Relaxed structures from a DFT study of CH2CH2I adsorbed on Ir(111) precovered with 2.9 PF3 per nm²

They can include metastable forms and reference structures, such as a clean host or a free molecule. Learned potentials proposed many of the starting structures, and made any amorphous part.

A slab (C2F9H4IIr96P3), relaxed in rev-vdW-DF2 with the first 64 atoms held:
115
Lattice="10.9144 0 0 -5.4572 9.4522 0 0 0 27.5" pbc="T T F"
Ir 1.364 0.788 6
Ir 4.093 0.788 6
Ir 6.822 0.788 6
Ir 9.55 0.788 6
Ir 0 3.151 6
Ir 2.729 3.151 6
Ir 5.457 3.151 6
Ir 8.186 3.151 6
Ir -1.364 5.514 6
Ir 1.364 5.514 6
Ir 4.093 5.514 6
Ir 6.822 5.514 6
Ir -2.729 7.877 6
Ir 0 7.877 6
Ir 2.729 7.877 6
Ir 5.457 7.877 6
Ir 0 0 8.228
Ir 2.729 0 8.228
Ir 5.457 0 8.228
Ir 8.186 0 8.228
Ir -1.364 2.363 8.228
Ir 1.364 2.363 8.228
Ir 4.093 2.363 8.228
Ir 6.822 2.363 8.228
Ir -2.729 4.726 8.228
Ir 0 4.726 8.228
Ir 2.729 4.726 8.228
Ir 5.457 4.726 8.228
Ir -4.093 7.089 8.228
Ir -1.364 7.089 8.228
Ir 1.364 7.089 8.228
Ir 4.093 7.089 8.228
Ir 0 1.575 10.456
Ir 2.729 1.575 10.456
Ir 5.457 1.575 10.456
Ir 8.186 1.575 10.456
Ir -1.364 3.938 10.456
Ir 1.364 3.938 10.456
Ir 4.093 3.938 10.456
Ir 6.822 3.938 10.456
Ir -2.729 6.301 10.456
Ir 0 6.301 10.456
Ir 2.729 6.301 10.456
Ir 5.457 6.301 10.456
Ir -4.093 8.665 10.456
Ir -1.364 8.665 10.456
Ir 1.364 8.665 10.456
Ir 4.093 8.665 10.456
Ir 1.364 0.788 12.684
Ir 4.093 0.788 12.684
Ir 6.822 0.788 12.684
Ir 9.55 0.788 12.684
Ir 0 3.151 12.684
Ir 2.729 3.151 12.684
Ir 5.457 3.151 12.684
Ir 8.186 3.151 12.684
Ir -1.364 5.514 12.684
Ir 1.364 5.514 12.684
Ir 4.093 5.514 12.684
Ir 6.822 5.514 12.684
Ir -2.729 7.877 12.684
Ir 0 7.877 12.684
Ir 2.729 7.877 12.684
Ir 5.457 7.877 12.684
Ir 0.014 0 14.893
Ir -1.361 2.362 14.884
Ir 1.373 2.373 14.905
Ir 4.097 2.35 14.895
Ir 6.808 2.366 14.936
Ir 0.013 4.726 14.903
Ir 2.723 4.715 14.905
Ir 5.473 4.715 14.91
Ir 8.182 4.724 14.905
Ir -4.086 7.099 14.906
Ir -1.362 7.109 14.924
Ir 1.372 7.09 14.897
Ir 4.103 7.077 14.881
Ir -2.74 9.449 14.919
Ir 0.02 9.447 14.925
Ir 2.726 9.448 14.901
Ir 4.106 8.655 17.042
Ir -0.01 1.578 17.059
Ir 2.716 1.592 17.06
Ir 5.488 1.576 17.109
Ir 8.232 1.564 17.055
Ir -1.347 3.928 17.064
Ir 4.102 3.943 17.067
Ir -2.702 6.294 17.063
Ir 0.004 6.3 17.067
Ir 2.755 6.29 17.051
Ir 5.448 6.29 17.058
Ir -1.348 8.623 17.11
Ir 1.431 8.623 17.193
Ir 1.37 3.938 17.312
Ir 6.846 3.938 17.307
Ir -4.112 8.643 17.315
C 1.748 8.648 19.316
I 4.463 0.61 19.416
P -4.385 8.567 19.444
P 1.325 3.984 19.456
P 6.927 3.958 19.451
H 2.359 7.752 19.532
H 7.816 0.078 19.557
H -0.028 7.654 20.141
F 5.244 7.909 20.083
F 7.287 2.631 20.237
F 0.097 3.376 20.233
F 7.934 4.904 20.206
F 1.369 5.371 20.215
C 0.549 8.585 20.191
F 1.032 0.456 20.282
F 2.466 3.28 20.291
F 5.634 4.326 20.278
F -3.327 7.808 20.345
H 0.703 8.926 21.226

A slab (C2F9H4IIr96P3), relaxed in rev-vdW-DF2 with the first 64 atoms held:
115
Lattice="10.9144 0 0 -5.4572 9.4522 0 0 0 27.5" pbc="T T F"
Ir 1.364 0.788 6
Ir 4.093 0.788 6
Ir 6.822 0.788 6
Ir 9.55 0.788 6
Ir 0 3.151 6
Ir 2.729 3.151 6
Ir 5.457 3.151 6
Ir 8.186 3.151 6
Ir -1.364 5.514 6
Ir 1.364 5.514 6
Ir 4.093 5.514 6
Ir 6.822 5.514 6
Ir -2.729 7.877 6
Ir 0 7.877 6
Ir 2.729 7.877 6
Ir 5.457 7.877 6
Ir 0 0 8.228
Ir 2.729 0 8.228
Ir 5.457 0 8.228
Ir 8.186 0 8.228
Ir -1.364 2.363 8.228
Ir 1.364 2.363 8.228
Ir 4.093 2.363 8.228
Ir 6.822 2.363 8.228
Ir -2.729 4.726 8.228
Ir 0 4.726 8.228
Ir 2.729 4.726 8.228
Ir 5.457 4.726 8.228
Ir -4.093 7.089 8.228
Ir -1.364 7.089 8.228
Ir 1.364 7.089 8.228
Ir 4.093 7.089 8.228
Ir 0 1.575 10.456
Ir 2.729 1.575 10.456
Ir 5.457 1.575 10.456
Ir 8.186 1.575 10.456
Ir -1.364 3.938 10.456
Ir 1.364 3.938 10.456
Ir 4.093 3.938 10.456
Ir 6.822 3.938 10.456
Ir -2.729 6.301 10.456
Ir 0 6.301 10.456
Ir 2.729 6.301 10.456
Ir 5.457 6.301 10.456
Ir -4.093 8.665 10.456
Ir -1.364 8.665 10.456
Ir 1.364 8.665 10.456
Ir 4.093 8.665 10.456
Ir 1.364 0.788 12.684
Ir 4.093 0.788 12.684
Ir 6.822 0.788 12.684
Ir 9.55 0.788 12.684
Ir 0 3.151 12.684
Ir 2.729 3.151 12.684
Ir 5.457 3.151 12.684
Ir 8.186 3.151 12.684
Ir -1.364 5.514 12.684
Ir 1.364 5.514 12.684
Ir 4.093 5.514 12.684
Ir 6.822 5.514 12.684
Ir -2.729 7.877 12.684
Ir 0 7.877 12.684
Ir 2.729 7.877 12.684
Ir 5.457 7.877 12.684
Ir 5.466 0.002 14.904
Ir 1.371 2.367 14.898
Ir 4.11 2.376 14.932
Ir 6.811 2.355 14.913
Ir 9.547 2.357 14.883
Ir -2.727 4.737 14.905
Ir 0.004 4.722 14.897
Ir 2.723 4.712 14.923
Ir 5.457 4.726 14.897
Ir -4.083 7.077 14.902
Ir -1.364 7.079 14.905
Ir 1.392 7.075 14.929
Ir 4.106 7.102 14.92
Ir -2.72 9.449 14.885
Ir 2.74 9.447 14.901
Ir 5.457 9.44 14.896
Ir 0.01 1.571 17.038
Ir 2.719 1.541 17.054
Ir 8.2 1.591 17.063
Ir -1.365 3.916 17.052
Ir 4.095 3.912 17.11
Ir 6.847 3.932 17.063
Ir 0.018 6.298 17.069
Ir 2.708 6.312 17.103
Ir 5.502 6.3 17.063
Ir 1.366 8.643 17.066
Ir -4.068 8.673 17.061
Ir -1.363 8.66 17.061
Ir 1.317 3.905 17.206
Ir 5.468 1.552 17.308
Ir -2.707 6.299 17.32
Ir 4.106 8.692 17.32
C 1.194 3.629 19.329
I 3.8 5.281 19.416
P 4.179 8.968 19.448
P 5.447 1.475 19.451
H 0.112 3.554 19.542
P -2.636 6.324 19.463
H 1.65 2.659 19.576
F 9.697 0.959 20.086
H 1.229 5.671 20.133
F 5.784 0.135 20.208
F 4.115 1.808 20.24
C 1.741 4.704 20.194
F -1.457 5.589 20.219
F -2.536 7.695 20.233
F 6.401 2.425 20.276
F 7.1 5.698 20.307
F 5.37 8.345 20.281
F 3.002 8.418 20.352
H 1.96 4.41 21.232

A slab (C2F9H4IIr96P3), relaxed in rev-vdW-DF2 with the first 64 atoms held:
115
Lattice="10.9144 0 0 -5.4572 9.4522 0 0 0 27.5" pbc="T T F"
Ir 1.364 0.788 6
Ir 4.093 0.788 6
Ir 6.822 0.788 6
Ir 9.55 0.788 6
Ir 0 3.151 6
Ir 2.729 3.151 6
Ir 5.457 3.151 6
Ir 8.186 3.151 6
Ir -1.364 5.514 6
Ir 1.364 5.514 6
Ir 4.093 5.514 6
Ir 6.822 5.514 6
Ir -2.729 7.877 6
Ir 0 7.877 6
Ir 2.729 7.877 6
Ir 5.457 7.877 6
Ir 0 0 8.228
Ir 2.729 0 8.228
Ir 5.457 0 8.228
Ir 8.186 0 8.228
Ir -1.364 2.363 8.228
Ir 1.364 2.363 8.228
Ir 4.093 2.363 8.228
Ir 6.822 2.363 8.228
Ir -2.729 4.726 8.228
Ir 0 4.726 8.228
Ir 2.729 4.726 8.228
Ir 5.457 4.726 8.228
Ir -4.093 7.089 8.228
Ir -1.364 7.089 8.228
Ir 1.364 7.089 8.228
Ir 4.093 7.089 8.228
Ir 0 1.575 10.456
Ir 2.729 1.575 10.456
Ir 5.457 1.575 10.456
Ir 8.186 1.575 10.456
Ir -1.364 3.938 10.456
Ir 1.364 3.938 10.456
Ir 4.093 3.938 10.456
Ir 6.822 3.938 10.456
Ir -2.729 6.301 10.456
Ir 0 6.301 10.456
Ir 2.729 6.301 10.456
Ir 5.457 6.301 10.456
Ir -4.093 8.665 10.456
Ir -1.364 8.665 10.456
Ir 1.364 8.665 10.456
Ir 4.093 8.665 10.456
Ir 1.364 0.788 12.684
Ir 4.093 0.788 12.684
Ir 6.822 0.788 12.684
Ir 9.55 0.788 12.684
Ir 0 3.151 12.684
Ir 2.729 3.151 12.684
Ir 5.457 3.151 12.684
Ir 8.186 3.151 12.684
Ir -1.364 5.514 12.684
Ir 1.364 5.514 12.684
Ir 4.093 5.514 12.684
Ir 6.822 5.514 12.684
Ir -2.729 7.877 12.684
Ir 0 7.877 12.684
Ir 2.729 7.877 12.684
Ir 5.457 7.877 12.684
Ir -1.366 2.367 14.893
Ir 1.375 2.366 14.873
Ir 4.1 2.372 14.908
Ir 6.822 2.365 14.878
Ir -2.714 4.728 14.938
Ir -0.007 4.719 14.91
Ir 2.739 4.723 14.907
Ir 5.456 4.72 14.914
Ir -4.076 7.09 14.925
Ir -1.351 7.084 14.896
Ir 1.368 7.099 14.911
Ir 4.097 7.081 14.877
Ir -5.452 9.448 14.894
Ir -2.723 9.44 14.923
Ir 0.003 9.437 14.947
Ir 2.723 9.45 14.899
Ir 0.019 1.573 17.034
Ir 4.109 8.651 17.042
Ir 2.725 1.589 17.059
Ir 5.477 1.585 17.071
Ir 8.179 1.581 17.061
Ir 1.383 3.924 17.062
Ir 6.827 3.922 17.071
Ir -2.726 6.288 17.102
Ir 0.044 6.28 17.067
Ir 2.752 6.299 17.064
Ir 5.451 6.313 17.07
Ir -1.354 8.677 17.12
Ir -4.14 8.699 17.2
Ir -1.345 3.903 17.313
Ir 4.109 3.937 17.324
Ir 1.404 8.67 17.323
C -4.332 9.018 19.306
P -1.255 3.637 19.443
P 4.097 3.935 19.468
I -1.837 7.289 19.454
P 1.644 8.711 19.454
H 5.509 9.181 19.514
H 1.654 0.497 19.566
F -0.989 2.217 20.077
H 6.483 6.959 20.063
F 3.021 9.112 20.115
C -3.876 7.899 20.176
F 6.187 0.21 20.323
F 2.929 3.219 20.25
F 5.297 3.286 20.256
F 8.402 4.008 20.329
F -0.173 4.42 20.287
F 4.061 5.304 20.253
F 1.417 7.391 20.295
H -3.709 8.157 21.232

A slab (C2F9H4IIr96P3), relaxed in rev-vdW-DF2 with the first 64 atoms held:
115
Lattice="10.9144 0 0 -5.4572 9.4522 0 0 0 27.5" pbc="T T F"
Ir 1.364 0.788 6
Ir 4.093 0.788 6
Ir 6.822 0.788 6
Ir 9.55 0.788 6
Ir 0 3.151 6
Ir 2.729 3.151 6
Ir 5.457 3.151 6
Ir 8.186 3.151 6
Ir -1.364 5.514 6
Ir 1.364 5.514 6
Ir 4.093 5.514 6
Ir 6.822 5.514 6
Ir -2.729 7.877 6
Ir 0 7.877 6
Ir 2.729 7.877 6
Ir 5.457 7.877 6
Ir 0 0 8.228
Ir 2.729 0 8.228
Ir 5.457 0 8.228
Ir 8.186 0 8.228
Ir -1.364 2.363 8.228
Ir 1.364 2.363 8.228
Ir 4.093 2.363 8.228
Ir 6.822 2.363 8.228
Ir -2.729 4.726 8.228
Ir 0 4.726 8.228
Ir 2.729 4.726 8.228
Ir 5.457 4.726 8.228
Ir -4.093 7.089 8.228
Ir -1.364 7.089 8.228
Ir 1.364 7.089 8.228
Ir 4.093 7.089 8.228
Ir 0 1.575 10.456
Ir 2.729 1.575 10.456
Ir 5.457 1.575 10.456
Ir 8.186 1.575 10.456
Ir -1.364 3.938 10.456
Ir 1.364 3.938 10.456
Ir 4.093 3.938 10.456
Ir 6.822 3.938 10.456
Ir -2.729 6.301 10.456
Ir 0 6.301 10.456
Ir 2.729 6.301 10.456
Ir 5.457 6.301 10.456
Ir -4.093 8.665 10.456
Ir -1.364 8.665 10.456
Ir 1.364 8.665 10.456
Ir 4.093 8.665 10.456
Ir 1.364 0.788 12.684
Ir 4.093 0.788 12.684
Ir 6.822 0.788 12.684
Ir 9.55 0.788 12.684
Ir 0 3.151 12.684
Ir 2.729 3.151 12.684
Ir 5.457 3.151 12.684
Ir 8.186 3.151 12.684
Ir -1.364 5.514 12.684
Ir 1.364 5.514 12.684
Ir 4.093 5.514 12.684
Ir 6.822 5.514 12.684
Ir -2.729 7.877 12.684
Ir 0 7.877 12.684
Ir 2.729 7.877 12.684
Ir 5.457 7.877 12.684
Ir 10.906 0.002 14.938
Ir 1.375 2.35 14.897
Ir -1.349 2.365 14.92
Ir 4.095 2.375 14.905
Ir 6.822 2.352 14.882
Ir -2.716 4.725 14.895
Ir 0.005 4.709 14.929
Ir 2.739 4.711 14.93
Ir 5.451 4.726 14.891
Ir -4.093 7.089 14.885
Ir -1.355 7.099 14.903
Ir 1.367 7.079 14.89
Ir 4.092 7.096 14.9
Ir -2.714 9.448 14.912
Ir -0.007 9.444 14.907
Ir 2.74 9.445 14.902
Ir 6.836 3.924 17.041
Ir 0 1.564 17.106
Ir 2.764 1.552 17.064
Ir 5.486 1.565 17.058
Ir 8.163 1.574 17.056
Ir 1.38 3.941 17.105
Ir -2.742 6.3 17.05
Ir 0.021 6.291 17.069
Ir 2.712 6.306 17.065
Ir 5.484 6.305 17.055
Ir -4.076 8.626 17.067
Ir 1.376 8.647 17.065
Ir -1.41 3.96 17.193
Ir 4.132 3.944 17.31
Ir -1.35 8.643 17.314
Ir 4.092 8.646 17.315
C -1.722 3.942 19.315
I 1.01 2.517 19.427
P 4.415 4.029 19.438
H -2.34 4.833 19.531
P -1.29 8.607 19.458
P 4.021 8.64 19.457
H 8.592 3.055 19.567
F 5.688 4.721 20.068
H 0.064 4.949 20.104
F 9.063 0.502 20.238
C -0.516 4.021 20.18
F -1.365 7.223 20.221
F 3.063 7.652 20.224
F -0.04 9.184 20.223
F 4.496 2.69 20.274
F 3.345 4.761 20.345
F 5.333 8.335 20.28
F -2.405 9.344 20.299
H -0.665 3.707 21.224

A slab (C2F9H4IIr96P3), relaxed in rev-vdW-DF2 with the first 64 atoms held:
115
Lattice="10.9144 0 0 -5.4572 9.4522 0 0 0 27.5" pbc="T T F"
Ir 1.364 0.788 6
Ir 4.093 0.788 6
Ir 6.822 0.788 6
Ir 9.55 0.788 6
Ir 0 3.151 6
Ir 2.729 3.151 6
Ir 5.457 3.151 6
Ir 8.186 3.151 6
Ir -1.364 5.514 6
Ir 1.364 5.514 6
Ir 4.093 5.514 6
Ir 6.822 5.514 6
Ir -2.729 7.877 6
Ir 0 7.877 6
Ir 2.729 7.877 6
Ir 5.457 7.877 6
Ir 0 0 8.228
Ir 2.729 0 8.228
Ir 5.457 0 8.228
Ir 8.186 0 8.228
Ir -1.364 2.363 8.228
Ir 1.364 2.363 8.228
Ir 4.093 2.363 8.228
Ir 6.822 2.363 8.228
Ir -2.729 4.726 8.228
Ir 0 4.726 8.228
Ir 2.729 4.726 8.228
Ir 5.457 4.726 8.228
Ir -4.093 7.089 8.228
Ir -1.364 7.089 8.228
Ir 1.364 7.089 8.228
Ir 4.093 7.089 8.228
Ir 0 1.575 10.456
Ir 2.729 1.575 10.456
Ir 5.457 1.575 10.456
Ir 8.186 1.575 10.456
Ir -1.364 3.938 10.456
Ir 1.364 3.938 10.456
Ir 4.093 3.938 10.456
Ir 6.822 3.938 10.456
Ir -2.729 6.301 10.456
Ir 0 6.301 10.456
Ir 2.729 6.301 10.456
Ir 5.457 6.301 10.456
Ir -4.093 8.665 10.456
Ir -1.364 8.665 10.456
Ir 1.364 8.665 10.456
Ir 4.093 8.665 10.456
Ir 1.364 0.788 12.684
Ir 4.093 0.788 12.684
Ir 6.822 0.788 12.684
Ir 9.55 0.788 12.684
Ir 0 3.151 12.684
Ir 2.729 3.151 12.684
Ir 5.457 3.151 12.684
Ir 8.186 3.151 12.684
Ir -1.364 5.514 12.684
Ir 1.364 5.514 12.684
Ir 4.093 5.514 12.684
Ir 6.822 5.514 12.684
Ir -2.729 7.877 12.684
Ir 0 7.877 12.684
Ir 2.729 7.877 12.684
Ir 5.457 7.877 12.684
Ir 5.46 0.011 14.911
Ir 4.101 2.349 14.912
Ir 6.819 2.346 14.9
Ir -1.358 2.366 14.914
Ir 1.369 2.361 14.909
Ir -2.716 4.719 14.906
Ir 0.007 4.713 14.927
Ir 2.726 4.72 14.905
Ir 5.46 4.726 14.892
Ir -4.093 7.105 14.907
Ir -1.357 7.093 14.887
Ir 1.373 7.085 14.9
Ir 4.094 7.093 14.892
Ir -5.447 9.447 14.905
Ir -2.731 9.448 14.91
Ir 2.733 9.448 14.899
Ir -0.006 1.563 17.062
Ir 2.73 1.568 17.063
Ir 8.203 1.585 17.055
Ir 1.38 3.936 17.135
Ir 6.821 3.946 17.05
Ir 4.118 3.958 17.064
Ir -2.712 6.295 17.063
Ir -0.024 6.307 17.061
Ir 2.75 6.296 17.13
Ir 5.479 6.272 17.059
Ir -1.341 8.639 17.061
Ir 1.373 8.639 17.143
Ir 4.089 8.661 17.135
Ir -1.379 3.935 17.214
Ir 5.467 1.575 17.296
Ir -4.079 8.656 17.298
P 2.741 7.876 19.031
C -1.564 3.914 19.34
P 5.498 1.622 19.452
P -4.047 8.664 19.454
H -2.529 4.4 19.574
H -1.644 2.864 19.661
I 1.467 3.773 19.788
H -0.381 5.694 19.872
F 3.884 7.146 19.914
F 1.548 7.241 19.929
F 2.797 9.226 19.922
C -0.521 4.638 20.139
F 6.721 2.272 20.199
F 4.366 2.412 20.223
F -4.101 7.299 20.233
F -2.799 9.275 20.198
F 5.413 0.292 20.275
F -5.152 9.437 20.257
H -0.647 4.526 21.228

A slab (F9Ir96P3), relaxed in rev-vdW-DF2 with the first 64 atoms held:
108
Lattice="10.9144 0 0 -5.4572 9.4522 0 0 0 27.5" pbc="T T F"
Ir 1.364 0.788 6
Ir 4.093 0.788 6
Ir 6.822 0.788 6
Ir 9.55 0.788 6
Ir 0 3.151 6
Ir 2.729 3.151 6
Ir 5.457 3.151 6
Ir 8.186 3.151 6
Ir -1.364 5.514 6
Ir 1.364 5.514 6
Ir 4.093 5.514 6
Ir 6.822 5.514 6
Ir -2.729 7.877 6
Ir 0 7.877 6
Ir 2.729 7.877 6
Ir 5.457 7.877 6
Ir 0 0 8.228
Ir 2.729 0 8.228
Ir 5.457 0 8.228
Ir 8.186 0 8.228
Ir -1.364 2.363 8.228
Ir 1.364 2.363 8.228
Ir 4.093 2.363 8.228
Ir 6.822 2.363 8.228
Ir -2.729 4.726 8.228
Ir 0 4.726 8.228
Ir 2.729 4.726 8.228
Ir 5.457 4.726 8.228
Ir -4.093 7.089 8.228
Ir -1.364 7.089 8.228
Ir 1.364 7.089 8.228
Ir 4.093 7.089 8.228
Ir 0 1.575 10.456
Ir 2.729 1.575 10.456
Ir 5.457 1.575 10.456
Ir 8.186 1.575 10.456
Ir -1.364 3.938 10.456
Ir 1.364 3.938 10.456
Ir 4.093 3.938 10.456
Ir 6.822 3.938 10.456
Ir -2.729 6.301 10.456
Ir 0 6.301 10.456
Ir 2.729 6.301 10.456
Ir 5.457 6.301 10.456
Ir -4.093 8.665 10.456
Ir -1.364 8.665 10.456
Ir 1.364 8.665 10.456
Ir 4.093 8.665 10.456
Ir 1.364 0.788 12.684
Ir 4.093 0.788 12.684
Ir 6.822 0.788 12.684
Ir 9.55 0.788 12.684
Ir 0 3.151 12.684
Ir 2.729 3.151 12.684
Ir 5.457 3.151 12.684
Ir 8.186 3.151 12.684
Ir -1.364 5.514 12.684
Ir 1.364 5.514 12.684
Ir 4.093 5.514 12.684
Ir 6.822 5.514 12.684
Ir -2.729 7.877 12.684
Ir 0 7.877 12.684
Ir 2.729 7.877 12.684
Ir 5.457 7.877 12.684
Ir 5.464 0.008 14.915
Ir 1.369 2.354 14.895
Ir 4.11 2.354 14.908
Ir 6.818 2.354 14.915
Ir 9.545 2.358 14.898
Ir -2.728 4.735 14.91
Ir -0.004 4.728 14.887
Ir 2.738 4.725 14.896
Ir 5.468 4.725 14.893
Ir -4.084 7.084 14.908
Ir -1.371 7.083 14.911
Ir 1.366 7.096 14.898
Ir 4.103 7.103 14.912
Ir -2.721 9.443 14.893
Ir 2.739 9.446 14.909
Ir 5.451 9.438 14.911
Ir 0.02 1.586 17.069
Ir 2.716 1.571 17.067
Ir 8.211 1.591 17.069
Ir -1.335 3.917 17.068
Ir 1.371 3.933 17.078
Ir 6.827 3.939 17.066
Ir 4.091 3.95 17.072
Ir 0.033 6.287 17.072
Ir 2.728 6.276 17.065
Ir 5.458 6.275 17.07
Ir 1.368 8.633 17.07
Ir -4.065 8.676 17.069
Ir -1.359 8.662 17.067
Ir 5.464 1.572 17.297
Ir -2.715 6.294 17.308
Ir 4.102 8.66 17.299
P 5.454 1.566 19.453
P -2.697 6.275 19.463
P 4.117 8.676 19.455
F 5.856 0.253 20.219
F 8.931 0.437 20.221
F 4.116 1.865 20.218
F 6.383 2.57 20.227
F -1.729 5.292 20.215
F 6.898 5.92 20.238
F 3.407 7.516 20.24
F -2.326 7.59 20.239
F 5.494 8.649 20.214
